DFT results

formula & space group & system & theory & remark & result & experiment \\
\hline
NaYIn$_2$Cl$_6$ & R3 & - & GGA-PBEsol & doubtful & hole conductivity effective mass (directional harmonic mean) 2.088 m_0 & - \\
Mg$_2$BiPO$_6$ & Cmcm & - & r2SCAN+D3(BJ) & - & mean high-frequency relative permittivity 3.303; n$_∞$ (orientational average) 1.817 & - \\
Ag2ScGaSSe3 & P1 & - & PET-OMat-S (machine-learned potential) & - & arithmetic mean of the Voigt and Reuss shear moduli 11.68 GPa; isotropic Young's modulus in the Voigt–Reuss–Hill (VRH) scheme 32.49 GPa; maximum zone-centre phonon frequency ω$_{max}$ of the modelled cell 329.6 cm^-1; mixing enthalpy with respect to C2 Ag$_2$Ga$_2$SSe$_3$ and C2 Ag$_2$Sc$_2$SSe$_3$ 8.090 meV per atom; ν$_H$ 0.391; polycrystalline P-wave velocity 3.693 km/s & - \\
ordered Mg$_{0.5}$Cd$_{0.25}$Zn$_{0.25}$Te & Pmm2 & - & WC & doubtful: it includes the strain energy of another functional's geometry & ΔE$_f$ -0.60 eV per atom & - \\
MgRhZnGa & F$\bar{4}$3m & - & GGA-PBEsol & without LO-TO splitting & ω$_{max}$(Γ) 293 cm^-1 & - \\
ZrTa$_3$Si$_2$ & Fmm2 & - & BEEF-vdW & - & density of electronic states g(E) within roughly 0.2 eV on either side of the Fermi level 0.598 states/eV per atom & - \\
Sr$_2$Fe$_2$OS$_2$Cl$_2$ & I4/mmm & - & MACE-MPA-0 (machine-learned potential) & - & mean atomic volume 20.8 Å3/atom & - \\
ScK$_{2}$RbCl$_{6}$ & R$\bar{3}$ & +0.5% uniaxial deformation along [11$\bar{2}$0] & DD-PBE0 & - & calculated band gap 8.19 eV & - \\
AuIn$_2$ & Fm$\bar{3}$m & uniaxial [110] strain of +1.5% & GGA-PBEsol & - & density of electronic states g(E) within roughly 0.2 eV on either side of the Fermi level 0.345 states/eV per atom; average v$_F$ 11.52 10⁵ m/s; energy relative to the unstrained structure 0.307 meV per atom; axial stress under uniaxial loading (tensile positive) 0.623 GPa & - \\
baddeleyite-type NbNO & P2$_1$/c & ε$_{biax}$ = +1% in the (010) plane & PET-OMat-S+D3(BJ) (machine-learned potential) & - & energy relative to the unstrained structure 2.550 meV per atom; avg. in-plane stress (+ = tension) 3.740 GPa & - \\
magnesium orthostannate & Pbam & - & SOGGA & - & mean atomic volume 11.1 Å3/atom & - \\
hexagonal molybdenum phosphide & - & +1.2% [11$\bar{2}$0]/[0001] shear strain & PET-OMAD-S (machine-learned potential) & - & softest optical mode frequency at q = 0 (negative if unstable) 388.6 cm^-1 & - \\
RhAlBr$_6$ & C2 & - & rVV10 & - & ΔE$_f$ -1.06 eV per atom & - \\
Ni$_2$CuIn & P4/mmm & - & GGA-PBEsol & - & density of electronic states g(E) within roughly 0.2 eV on either side of the Fermi level 0.353 states/eV per atom; average v$_F$ 4.413 10⁵ m/s; arithmetic mean of the Voigt and Reuss shear moduli 70.92 GPa; isotropic Young's modulus in the Voigt–Reuss–Hill (VRH) scheme 186.0 GPa; elastic stiffness coefficient c$_{11}$ 230.8 GPa; elastic stiffness coefficient c$_{12}$ 120.3 GPa & - \\
SrCu$_2$ & Fd$\bar{3}$m & - & HSE & - & density of electronic states g(E) within roughly 0.2 eV on either side of the Fermi level 0.378 states/eV per atom & - \\
RuAl$_2$ & Fm$\bar{3}$m & - & SevenNet-l3i5 (machine-learned potential) & - & ΔE$_f$ -0.38 eV per atom & - \\
Cs$_2$PdSe$_2$ & Immm & in the Cs$_2$PdS$_2$ lattice & GGA-PBEsol & - & softest optical mode frequency at q = 0 (negative if unstable) 38.55 cm^-1; mean high-frequency relative permittivity 7.055; n$_∞$ (orientational average) 2.656 & - \\
V3CuAg & Cmcm & - & PET-OMat-S (machine-learned potential) & - & mean atomic volume 14.1 Å3/atom & - \\
Ta3NbCo4Ge4 & P-43m & - & OFR2 & - & electron band mass 1.58 m_0 & - \\
Nb$_2$V$_3$Al & R$\bar{3}$m & ε$_{biax}$ = +1.2% in the (11$\bar{2}$0) plane & r2SCAN+SOC & - & mean atomic volume 15.4 Å3/atom & - \\
KBiO$_2$ & C2/c & - & B1WC & - & calculated band gap 2.79 eV & - \\
theta-Al2O3 & C2/m & +2% biaxial strain in the (001) plane & GGA-PBEsol & - & calculated minimum vertical band gap 4.460 eV & unstrained Al2O3 (α (corundum), R-3c): band gap 9.0 eV (approximate value) \\
AlAgSeS & P3m1 & - & HSE & - & mass per unit volume 5.131 g/cm^3; mean nearest-neighbour distance 2.490 Å; length of lattice vector a 3.623 Å; cell length c 21.00 Å; average Al-site bond length (6 nearest neighbors) 2.493 Å & - \\
Y$_2$Sc$_3$In$_2$N$_7$ & R3m & - & GGA-PBEsol & - & elastic stiffness coefficient c$_{13}$ 98.11 GPa; elastic stiffness coefficient c$_{33}$ 357.0 GPa; elastic stiffness coefficient c$_{44}$ 97.00 GPa; ν$_H$ 0.250; polycrystalline P-wave velocity 7.461 km/s; v$_t$ (polycrystal) 4.309 km/s & - \\